First-principles data

Ag4Cd3Sn (space group Pmma), compare: mixture / PBEsol against the same mixture relaxed again / formation energy with respect to competing phases (PBEsol) 28 meV atom⁻¹
GaLa2NiSi2 (space group Imm2), compare: mixture / PBEsol against the same mixture relaxed again / formation energy with respect to competing phases (PBEsol) 36 meV atom⁻¹